We ran DFT-PBEsol on the (110) surface of InAlAsSb (Pmn21) (7.5 Å film) and found that its γ_surf is 0.49 J/m^2. When the (001) surface of Sc2S3 (Fddd) (5.5 Å film) is calculated with DFT-r2SCAN, the γ_surf is 0.67 J/m^2. We ran r2SCAN+D3(BJ)-ATM on CsPdO6I (11-20) (P312, trigonal) (t_film = 10.3 Å) and found that its γ_surf is 1.13 J/m^2. We ran DFT-PBEsol on the (100) surface of Cu2InGaSe2Te2 (C2) (8.8 Å film) and found that its γ_surf is 0.62 J/m^2.